SnLa4Se3 [I4/mmm] / OFR2 / volume: 29 Å³ per atom
Al2InScN4 [P-4m2] / SevenNet-0 (machine-learned potential) / volume: 13 Å³ per atom
Pb2Cd2SSe3 [P3m1] / SevenNet-0 (machine-learned potential) / shear modulus (VRH average): 5.25 GPa / Young's modulus (Voigt–Reuss–Hill average): 14.95 GPa / C11: 43.67 GPa / C12: 26.57 GPa / C13: 25.11 GPa / C33: 55.02 GPa
C3BrN [P21/m], at 3 GPa / PBEsol+D3 / lowest zone-centre optic mode frequency (negative when imaginary): 65.34 cm⁻¹
LiScAuAl [F-43m] / LDA / lowest zone-centre optic mode frequency (negative when imaginary): 182.8 cm⁻¹ / birefringence (ne − no): 0.000
Ga3In2As4Sb [R3m], +2% biaxial strain in the (0001) plane, other dimensions held / r²SCAN / average distance from each atom to its closest neighbor: 2.565 Å / shortest bond length from Sb to its first coordination sphere: 2.673 Å / maximum first-shell Sb–neighbour separation r_max: 2.750 Å
AuIn2 [Fm-3m], +0.8% uniaxial strain along [111] / GGA-PBEsol / lowest zone-centre optic mode frequency (negative when imaginary): 115.3 cm⁻¹
ZnZr4Hf [P4/mmm] / PET-MAD-S 1.6 (machine-learned potential) (remark: without LO-TO splitting) / top zone-centre optical mode: 178 cm⁻¹